[r2SCAN] La2Ir4GeSi3 [P-4m2], neutral Ir interstitial, 30-atom cell, from the pure elements: defect formation enthalpy ΔHf = 2.3 eV
[PBEsol] Ga2Pt3Sr [P6/mmm], neutral H in an interstitial position (H_i), 36-atom simulation cell: mean density of states in a window of roughly ±0.4 eV centred on EF = 0.290 states/eV per atom
[r²SCAN+rVV10] Au3NiKC6N6 [P312], B dopant on a C site (B_C), substituted fraction x = 1/12: total magnetic moment per cell = 3 Bohr magnetons, maximum atom-resolved spin moment = 1.708 Bohr magnetons
[r²SCAN+rVV10] Al4CuPd3La2 [P-4m2], Li dopant on a Pd site (Li_Pd) (4-fold site), substituted fraction x = 1/12: ΔE_sub = 1.8 eV
[HSE06+D3(BJ)] LaCO [C2/m], (010) surface, 5.9 Å film: ionisation energy = 5.1 eV
[SevenNet-l3i5 (machine-learned potential)] ZnMg7O8 [Cm], neutral missing Mg atom (V_Mg) (site 6 of 7), 32-atom cell, μi = μi(pure element): defect formation enthalpy ΔHf = 8.0 eV
[r2SCAN] Bi4Sc5Te [I4/m]: E_form = -1.0 eV atom⁻¹
[r²SCAN+rVV10] Mn2CrSrF8 [Cmmm], (010) slab, thickness t = 11.1 Å (remark: not the ground state): net magnetic moment μ = 1.2 Bohr magnetons per atom
[rev-vdW-DF2] Ta5Te2 [I4/mmm], 2D sheet, thickness 1 layer: calculated band-gap energy = 0.0 eV
[PBEsol] Ag5PtNi2 [Cmmm]: mean density of states in a window of roughly ±0.4 eV centred on EF = 1.046 states/eV per atom, Voigt–Reuss–Hill shear modulus = 46.21 GPa, VRH Young's modulus = 125.9 GPa, max. Γ phonon freq. (computed cell) = 212.2 cm-1, mixing energy relative to Pt3Ag5 and Ni3Ag5 in the Cmmm structure = -14.34 meV per atom, νH = 0.363
[r2SCAN] CoSr2B2O6 [C2/m] (remark: not the ground state): cell parameter a = 9.150 angstrom, cell length b = 5.110 angstrom, unit cell dimension c = 6.070 angstrom
[r²SCAN+D3(BJ)] Ta2MoWSe8 [Pm]: cell volume per atom = 21 Å³ per atom